Crystal  Symmetry  Theory  MLIP molecular adsorption energy of NH₃ (MLIP-relaxed structures) [eV]
(131)-oriented orthorhombic LaNiGa₂ surface  Cmmm, orthorhombic  PET-MAD  -0.92